{"formula": "bare Ru(0001) versus methylated amorphous SiO2 (a model of SiOCH), with 2.8 Si-CH3 and 1.4 OH per nm²", "case": "initial uptake of bis(ethylcyclopentadienyl)ruthenium after the inhibitor trimethylamine (100 Pa; a full layer wherever it stays), precursor at 10 Pa", "xc": "transition-state theory on r²SCAN+rVV10 (no better than guessing on published processes)", "remark": "this method missed its lab check on sticking probabilities; first steps on ideal surfaces, not a film's selectivity; one patch of a glass that a learned potential made; the slab may have a lower form; this approach missed its lab check on selectivity; uptake on Ru(0001) is rough; uptake on SiOCH may be too high", "log10[uptake rate on Ru(0001) / uptake rate on SiOCH] at 250 °C": 11.2, "log10[uptake rate on Ru(0001) / uptake rate on SiOCH] at 350 °C": 8.5}